First-principles data

Calculations on a pair made of a B-for-Si substitution and a P-for-Si substitution in beta-Si3N4 (charge +1, spin 1/2, about C1 symmetry, nucleus: N with 3 Si at 1.74 to 1.75 Å, 2.77 Å from the atom with the most spin) with HSE06 hybrid DFT yield a ¹⁴N HFC principal value Aii (lowest in magnitude) of 2.05 MHz, a nitrogen-14 hyperfine interaction tensor eigenvalue with the middle absolute value of 2.05 MHz, a principal ¹⁴N hyperfine coupling constant of largest magnitude of 19.6 MHz and a core polarisation term of the ¹⁴N isotropic HFCC of -5.67 MHz.
With HSE06 hybrid DFT, we obtain for a Fe-for-Si substitution in sinoite (Si2N2O) (charge -1, spin 5/2, about C1 symmetry, nucleus: N with 2 Si at 1.67 to 1.68 Å and 1 Fe at 1.91 Å, 1.91 Å from the atom with the most spin) a ¹⁴N HFC principal value Aii (lowest in magnitude) of 3.95 MHz, a nitrogen-14 hyperfine interaction tensor eigenvalue with the middle absolute value of 5.59 MHz, a principal ¹⁴N hyperfine coupling constant of largest magnitude of 7.32 MHz and a core polarisation term of the ¹⁴N isotropic HFCC of -1.46 MHz.
With HSE06 hybrid DFT, we obtain for N on O's site in rutile SnO2 [P42/mnm] (charge +1, spin 1, about Cs symmetry, nucleus: N with 3 Sn at 2.14 to 2.43 Å, part of the defect and with the most spin) (remark: this charge is never the stable one) a ¹⁴N HFC principal value Aii (lowest in magnitude) of -22.1 MHz, a nitrogen-14 hyperfine interaction tensor eigenvalue with the middle absolute value of 31.8 MHz, a principal ¹⁴N hyperfine coupling constant of largest magnitude of 43.7 MHz and a core polarisation term of the ¹⁴N isotropic HFCC of -40.8 MHz.
With HSE06 hybrid DFT, we obtain for a pair made of a N-for-O substitution and a Zn-on-Ga antisite in InGaZnO4 [P2/m] (Ga and Zn ordered in rows, charge +1, spin 1/2, on the O site with 2 Ga and 2 Zn at a mean 1.99 Å, about Cs symmetry, nucleus: N with 1 O at 1.35 Å, 1 Ga at 1.88 Å and 2 Zn at 2.18 to 2.20 Å, part of the defect and with the most spin) (remark: this charge is never the stable one) a ¹⁴N HFC principal value Aii (lowest in magnitude) of -6.58 MHz, a nitrogen-14 hyperfine interaction tensor eigenvalue with the middle absolute value of -8.53 MHz, a principal ¹⁴N hyperfine coupling constant of largest magnitude of 78.8 MHz and a core polarisation term of the ¹⁴N isotropic HFCC of -28.6 MHz.